DFT results

compound  system  theory  remark  top optical phonon [cm-1]
C15 ZrV2  -  PET-OMAD-S (machine-learned potential)  without LO-TO splitting  278
rock salt TaC  at 5 gigapascals  DFT-LDA  without LO-TO splitting  583